Task: estimate the RPBE result for Mo2 Pt1 Rh1 [Pmm2] (remark: doubtful).
Answer: average band velocity magnitude at E_F 4.186 10⁵ m/s

Q: What does SCAN give for Cu1 Ni1 [P6̄m2]?
A: The average band velocity magnitude at E_F is 3.700 10⁵ m/s.

Q: What does PBEsol give for Bi1 In3 [Fm3̄m] (remark: doubtful)?
A: The average band velocity magnitude at E_F is 9.654 10⁵ m/s.

Q: What does PBEsol give for hcp Ag [P63/mmc] (remark: doubtful)?
A: The average band velocity magnitude at E_F is 12.84 10⁵ m/s.